formula	symmetry	theory	remark	enthalpy of formation [eV/atom]
Fe4MnSi3	Amm2	PBE	-	-0.38
HfNbO4	Cmmm	PBEsol	doubtful: it includes the strain energy of another functional's geometry	-3.20
NbMoSe2S2	P-6m2	r²SCAN	doubtful: it includes the strain energy of another functional's geometry	-0.92
Ba2HgZnO4	P4/mmm	PBE+D3	-	-1.87